DFT results

| Crystal | Symmetry | Method | Mixing energy relative to Nb<sub>2</sub>O<sub>5</sub> and V<sub>2</sub>O<sub>5</sub> in the C2/c structure [meV atom⁻¹] |
|---|---|---|---|
| triclinic NbVO<sub>5</sub> | P-1, No. 2 | SevenNet-0+D3(BJ) (machine-learned potential) | 10.40 |